| Compound | System | Functional | Remark | Work function with the adsorbate [eV] |
|---|---|---|---|---|
| (2×2)-O/Ru(0001) (0.25 ML, hcp hollow) | reacted PCl3 (split into ClP (on O and Ru) and 2 × Cl (on Ru)), adsorption density 0.99 nm⁻² | r²SCAN on r²SCAN+rVV10 geometries | other products may be lower | 5.48 |